When In₂O₃ (Ia-3) at a substitutional Ce doping level of 1.9×10²¹/cm³ (6.25% of In positions) (ordered array of neutral impurities, 6 nearest-neighbor O, pure host's r2SCAN lattice, local symmetry 2, spin-orbit coupling neglected) is calculated with HSE06 on r2SCAN geometries (remark: not checked against measurements; another form is close in energy, and other methods may prefer it; dopant states pin the Fermi level, so the carrier count is an estimate), the band velocity relative to the undoped band's (corrected for the array's band folding, conduction band, at the level that one electron per dopant would reach) is 1, the spectral weight kept by the unfolded band (conduction band, at the level that one electron per dopant would reach) is 93 %, the share of the band on Ce (conduction band, at the level that one electron per dopant would reach) is 1.1 % and the share of the band on the replaced atom before doping (conduction band, at the level that one electron per dopant would reach) is 3.2 %. When an O atom (bonded to 2 In, 1 Ga and 1 Zn; 3.90 Å from the defect) at interstitial H (charge -1; as a hydroxyl; nearest metals In at 2.6 Å, Ga at 2.8 Å, In at 2.9 Å, Ga at 3.0 Å and In at 3.1 Å) in a-In–Ga–Zn–O with cation ratio In:Ga:Zn = 2:3:1 is calculated with DFT (r2SCAN) (remark: not checked against measurements; a learned potential made the glass; metals trap two of the electrons, and in HSE06 such forms are almost never as stable as charge +1; includes a lasting rearrangement of the glass; without the cell's charged background, about 0.2 eV higher per unit of positive charge; with the core hole its sign may differ), the initial-state O 1s binding-energy shift (relative to its element's mean in the defect-free film) is 0.08 eV and the initial-state O 1s binding-energy shift (relative to the same atom without the defect) is 0.22 eV. We ran DD-r2SCAN on the (Nᵢ + Ti_{Hf}) complex in baddeleyite-type HfO₂ (μ_tot(q = -1) = 0 μB, μ_tot(q = -2) = 1 μB, q = -2 in a metastable atomic configuration) (remark: one charge is never the lowest (negative U); one vibration describes it poorly; such barriers missed their lab check, and real ones can be far lower) and found that its classical capture barrier from the configuration-coordinate curves (electron capture at charge -1) is 0.43 eV and its Marcus capture barrier (electron capture at charge -1) is 0.20 eV. We ran r2SCAN molecular dynamics on one impact of a neutral 35 eV Ar atom on reorganized amorphous Si₃N₄ network with fluorine and NH present (impinging along the normal, aimed 0.1 Å from the highest Si, with the line 0.69 Å from an F atom 0.6 Å over the top and 0.10 Å from an Si atom 0.8 Å under the top, surface at 0 K, depths below the host's highest atom (above it negative)) (remark: the total energy wasn't well conserved; one trajectory, not a mean; a learned potential made the glass) and found that its gain in potential energy (at 33.1 fs) is 12.45 eV, its gain in potential energy (at 48.8 fs) is 16.25 eV, its gain in potential energy (at 84.1 fs) is 20.27 eV, its gain in potential energy (at 99.6 fs) is 19.74 eV, its gain in potential energy (at 115.3 fs) is 17.48 eV and its gain in potential energy (at 145.9 fs) is 17.99 eV.